Calculations on C14H24F4N4Ti (space group P-1) with r2SCAN+rVV10 yield a mean atoms-in-molecules (AIM) charge on N of -1.34 e, a mean atoms-in-molecules (AIM) charge on H of 0.06 e, a mean atoms-in-molecules (AIM) charge on Ti of 2.41 e, a mean atoms-in-molecules (AIM) charge on C of 0.31 e and a mean atoms-in-molecules (AIM) charge on F of -0.71 e. Calculations on PtLa₃Si₃ (space group Imm2) with r²SCAN (remark: metallic, and in good metals electrons carry most of the heat) yield a B/G of 2.20, a longitudinal elastic wave velocity (vl) of 4.23 km/s, a transverse sound velocity of 2.25 km/s, an average sound speed v_avg of 2.52 km/s, a characteristic Debye temperature Θ of 258 K and a κL,min of 0.58 W m-1 K-1. Calculations on SnNi₂Zr₂ (space group Cmmm) with r²SCAN yield a volume-normalized absorption cross section of a small nanosphere in water (400–700 nm) of 12 μm²/μm³ and a volume-normalized absorption cross section of a small nanosphere in water (700–1350 nm) of 5.7 μm²/μm³. Calculations on BiCa₄SbO (space group I4mm) with r2SCAN+rVV10 yield a Ca–O nearest-neighbor distance of 2.35 angstrom, a Ca–Sb nearest-neighbor distance of 3.14 angstrom and a Ca–Bi nearest-neighbor distance of 3.25 angstrom. With r²SCAN, we obtain for ZnK₂Si₂O₆ (space group C222₁) a K 3p electron count per atom (filled states) of 6.0, a band center ε_3p − E_VBM of occupied K states of -11.60 eV, a Zn 3d electron count per atom (filled states) of 9.9, a band center ε_3d − E_VBM of occupied Zn states of -3.63 eV, a Si 3p electron count per atom (filled states) of 0.9 and a band center ε_3p − E_VBM of occupied Si states of -4.21 eV. With r2SCAN+U, we obtain for KCeP4O12 (space group P21/c) an energy above the hull (EAH) of 0.0 meV atom⁻¹ and a ρ_calc of 3.27 g/cm^3. Calculations on Sn₂Li₅ (space group R3̄m) with r²SCAN yield a bare Drude plasma energy of 4.23 eV, a lowest bare plasma energy over all polarisations of 3.87 eV, a first (lowest) plasmon energy of 12.22 eV, a percentage of solar radiation absorbed by an opaque slab of 54 %, a visible light transmission (VLT) through a 10 nm film of 34 % and a bandwidth of hyperbolic dispersion of 0.00 eV. With r²SCAN, we obtain for Au4Al3 (space group I4/mmm) a shear elastic modulus of 36.0 GPa, a tensile modulus of 98.9 GPa, a Poisson's ratio ν of 0.37, a ρ_calc of 12.5 g/cm^3, an incompressibility K of 126 GPa and a universal anisotropic index of 1.9. With r²SCAN, we obtain for HgTeO3 (space group P-1) a 11 component of the elastic stiffness tensor in Voigt notation of 62.1 GPa, a 12 component of the elastic stiffness tensor in Voigt notation of 29.1 GPa, a 13 component of the elastic stiffness tensor in Voigt notation of 15.7 GPa, a 22 component of the elastic stiffness tensor in Voigt notation of 59.7 GPa, a 23 component of the elastic stiffness tensor in Voigt notation of 13.2 GPa and a 33 component of the elastic stiffness tensor in Voigt notation of 59.2 GPa. Calculations on AgCoLa₂C (space group P4/mmm) with r²SCAN yield a mean atoms-in-molecules (AIM) charge on La of 1.45 e, a mean atoms-in-molecules (AIM) charge on Co of -0.20 e, a mean atoms-in-molecules (AIM) charge on Ag of -1.15 e and a mean atoms-in-molecules (AIM) charge on C of -1.55 e. Calculations on Ga₂MnZr (space group P4/mmm) with r²SCAN yield a reflectance at a wavelength of 450 nm of 48 %, a reflectance at a wavelength of 550 nm of 52 %, a reflectance at a wavelength of 633 nm of 51 % and a reflectance at a wavelength of 650 nm of 51 %. With HSE06, we obtain for SrMnP₂O₈ (space group C2/m) a calculated smallest valence-to-conduction band separation at the same k-point of 3.33 eV. Calculations on AlIn₃Sr₂ (space group Cm) with r²SCAN yield an In 5s electron count per atom (filled states) of 1.2, an EF-referenced center of mass of the occupied In 5s partial DOS of -6.04 eV, an In 5p electron count per atom (filled states) of 2.5, an EF-referenced center of mass of the occupied In 5p partial DOS of -2.56 eV, an Al 3p electron count per atom (filled states) of 2.5 and an EF-referenced center of mass of the occupied Al 3p partial DOS of -2.67 eV. With r²SCAN, we obtain for V₂NpLi₃Se₆ (space group P1̄) an electron effective mass at 16° from the b axis of 12 m₀ and an electron eff. mass (8° off the (100) normal) of 15 m₀. Calculations on AgC2S2O6F6 (space group P-1) with r2SCAN+rVV10 yield an electron effective mass parallel to the layers of 4.4 m₀, an electron effective mass mn* (density of states) of 12 m₀, a conduction-band effective DOS at room temperature of 1e+21 per cm³, a hole effective mass of 3.9 m₀, a hole effective mass parallel to the layers of 2.6 m₀ and a hole density-of-states effective mass of 5.5 m₀. With r²SCAN, we obtain for Zn₃Au₉Mg₂ (space group C222) an Au–Zn nearest-neighbor distance of 2.68 angstrom, a nearest-neighbour Au–Au distance of 2.73 angstrom and a Mg–Au nearest-neighbor distance of 2.79 angstrom.